DFT results

Al2NAs (#160), on the lattice of Al2NP
functional: LDA
density of states N(E) averaged over approximately EF ± 0.2 eV: 0.174 states/eV per atom
avg. Fermi velocity vF: 5.118 10⁵ m/s

BaCaCu2O4 (#38), at 4 GPa
functional: WC
density of states N(E) averaged over approximately EF ± 0.2 eV: 0.183 states/eV per atom

VWC2 (#25), on the lattice of TaWC2
functional: LAK
density of states N(E) averaged over approximately EF ± 0.2 eV: 0.840 states/eV per atom
avg. Fermi velocity vF: 2.471 10⁵ m/s

Fe3Sn (#225)
functional: GGA-PBEsol
density of states N(E) averaged over approximately EF ± 0.2 eV: 0.853 states/eV per atom
avg. Fermi velocity vF: 3.320 10⁵ m/s
spin polarization P close to the Fermi level: -34.08 %
VRH shear modulus G: 48.69 GPa
Young's modulus E in the Hill approximation: 133.3 GPa
elastic constant C11: 185.2 GPa

W2IrPt (#25), -2.25% biaxial strain in the (100) plane, other dimensions held
functional: WC
density of states N(E) averaged over approximately EF ± 0.2 eV: 0.475 states/eV per atom
avg. Fermi velocity vF: 5.312 10⁵ m/s

SbNbS4 (#187)
functional: PBE+D3(BJ)
density of states N(E) averaged over approximately EF ± 0.2 eV: 0.639 states/eV per atom

zirconium mononitride (#194), +1% uniaxial strain along [0001]
functional: r²SCAN
density of states N(E) averaged over approximately EF ± 0.2 eV: 0.279 states/eV per atom
elastic strain energy: 1.881 meV atom⁻¹
uniaxial stress (+ tensile, − compressive): 4.994 GPa

AuAg3 (#65), +2.4% shear strain between [010] and [100]
functional: AM05
density of states N(E) averaged over approximately EF ± 0.2 eV: 0.282 states/eV per atom
elastic strain energy: 1.238 meV atom⁻¹
tangential stress: 1.034 GPa

NbWIr6 (#187), +1% uniaxial strain along [0001]
functional: rSCAN
density of states N(E) averaged over approximately EF ± 0.2 eV: 0.447 states/eV per atom

TaVN (#156)
functional: GGA-PBE
density of states N(E) averaged over approximately EF ± 0.2 eV: 0.488 states/eV per atom
avg. Fermi velocity vF: 4.572 10⁵ m/s
directionally averaged bare plasma frequency: 4.988 eV
bare in-plane plasma frequency ωp,ab: 4.812 eV
ωp ∥ c: 5.323 eV
orientation-averaged ρλ product: 10.17 10⁻¹⁶ Ω m²

Fe2NiCu (Cm)
functional: LDA
density of states N(E) averaged over approximately EF ± 0.2 eV: 0.951 states/eV per atom
avg. Fermi velocity vF: 2.663 10⁵ m/s
spin polarization P close to the Fermi level: -14.33 %
largest on-site spin moment: 2.158 Bohr magnetons

MoReS2Se2 (#187)
functional: GGA-PBEsol
density of states N(E) averaged over approximately EF ± 0.2 eV: 0.521 states/eV per atom
largest on-site spin moment: 0.000 Bohr magnetons